First-principles data

## ordered Cd₀.₂Zn₀.₈Se₀.₂Te₀.₈ (space group #44)
vdW-DF3-opt2 results
volume: 29 Å³/atom